PET-OMat-S (machine-learned potential) run on Co4Mn3Ge2 [P-3m1] (remark: without LO-TO splitting) finished: top optical phonon = 272 cm-1
DFT-r2SCAN run on MgNaBN2 [I-4m2], -2.25% uniaxial deformation along [001], cell otherwise fixed (remark: without LO-TO splitting) finished: top optical phonon = 1732 cm-1
DFT-HSE06 run on orthorhombic SnAg3, uniaxial strain ε = +1.5% along [010] (remark: without LO-TO splitting) finished: top optical phonon = 155 cm-1
DFT-PBEsol run on FeSi-type RuGe, +1% uniaxial deformation along [110], cell otherwise fixed (remark: without LO-TO splitting) finished: top optical phonon = 299 cm-1
r2SCAN+rVV10 run on Ga2Se3 [Pnma] (remark: without LO-TO splitting) finished: top optical phonon = 318 cm-1
DFT-PBEsol run on FeAuNi [I4mm] (remark: without LO-TO splitting) finished: top optical phonon = 256 cm-1
DFT-PBEsol run on Cd3SeTe2 [P-4m2] (remark: without LO-TO splitting) finished: top optical phonon = 177 cm-1
DFT-HSE06 run on BaMgPd2Al2 [P-3m1] (remark: without LO-TO splitting) finished: top optical phonon = 306 cm-1
vdW-DF2 run on TiS [P6_3/mmc], uniaxial strain ε = -1.2% along [1-100] (remark: without LO-TO splitting) finished: top optical phonon = 304 cm-1
DFT-PBEsol run on Pd4ScHfMg2Sr2 [C222] (remark: without LO-TO splitting) finished: top optical phonon = 294 cm-1
DFT-PBEsol run on ZrHfNbN3 [P3m1], -1.5% biaxial strain in the (0001) plane (remark: without LO-TO splitting) finished: top optical phonon = 557 cm-1
MACE-MPA-0 (machine-learned potential) run on Cd3MgSeTe3 [Pm] (remark: without LO-TO splitting) finished: top optical phonon = 243 cm-1